Simulation summary

GAM run on Sc₃Au₂Sn₃ in P-62m, hexagonal finished: D(E) averaged from about 0.2 eV below to about 0.2 eV above EF = 0.576 states/eV per atom
DFT (LDA) run on Cs₂ZnF₅ in P4/mmm, tetragonal (remark: doubtful: the average over energy may be far from the value at the Fermi level itself, and can even change the other way) finished: D(E) averaged from about 0.2 eV below to about 0.2 eV above EF = 0.884 states/eV per atom
DFT-HSE06 run on TiTa₂Nb₅ in I4/mmm, tetragonal, with the lattice vectors of TiTa₂W₅ finished: D(E) averaged from about 0.2 eV below to about 0.2 eV above EF = 1.083 states/eV per atom
DFT (LDA) run on tetragonal YSi₂, -3% axial strain in the [100] direction finished: D(E) averaged from about 0.2 eV below to about 0.2 eV above EF = 0.392 states/eV per atom
DFT-r2SCAN run on Mn₂Fe₂HfZrSi₄ in C222, orthorhombic finished: D(E) averaged from about 0.2 eV below to about 0.2 eV above EF = 0.407 states/eV per atom, spin polarisation near the Fermi level = 25.74 %, largest single-site spin moment (m_max) = 2.821 μ_B
HISS run on LuGa₂Ge₂ in I4/mmm, tetragonal, with the lattice vectors of LaGa₂Ge₂ finished: D(E) averaged from about 0.2 eV below to about 0.2 eV above EF = 0.313 states/eV per atom
BEEF-vdW run on Zr2Mo2C3Si in Imm2 finished: D(E) averaged from about 0.2 eV below to about 0.2 eV above EF = 0.551 states/eV per atom
DFT-PBEsol run on Ca₂Pd₂Sn in Immm, orthorhombic finished: D(E) averaged from about 0.2 eV below to about 0.2 eV above EF = 0.507 states/eV per atom, GH = 29.99 GPa, VRH Young's modulus = 78.94 GPa, directionally averaged bare plasma frequency = 4.593 eV, ρ0λ averaged over transport directions = 15.86 10⁻¹⁶ Ω m², Hill-averaged Poisson ratio = 0.316
DFT-HSE06 run on SrPtAuIn in R3m, rhombohedral finished: D(E) averaged from about 0.2 eV below to about 0.2 eV above EF = 0.374 states/eV per atom, Fermi-surface average of vF = 8.596 10⁵ m/s
GFN1-xTB (tight binding) run on Si7C in P-4m2, -0.8% biaxial strain in the (110) plane finished: D(E) averaged from about 0.2 eV below to about 0.2 eV above EF = 0.038 states/eV per atom, energy relative to the unstrained structure = 1.153 meV/atom, average in-plane normal stress (+ tensile, − compressive) = -1.238 GPa
optB88-vdW run on B2 PdAl in Pm-3m, cubic finished: D(E) averaged from about 0.2 eV below to about 0.2 eV above EF = 0.321 states/eV per atom, Fermi-surface average of vF = 9.934 10⁵ m/s
GAM run on Zr₂NbIr in Ama2, orthorhombic finished: D(E) averaged from about 0.2 eV below to about 0.2 eV above EF = 1.011 states/eV per atom